DFT results

When an excess Re atom in non-crystalline W4N (relaxed from the largest voids, mean over sites) is calculated with DFT-r2SCAN (remark: not checked against measurements; a learned potential made the glass), the heat of solution relative to bulk Re is 1.25 eV.

We ran RPBE//rev-vdW-DF2 on CH3CH2OH(ads) → CH3CHOH(ads) + H(ads) on Ru(0001) at a CH2CHCH2 precoverage of 2.9 nm⁻² (1.02 nm² cell) and found that its reverse activation energy relative to the separately adsorbed products is 0.78 eV.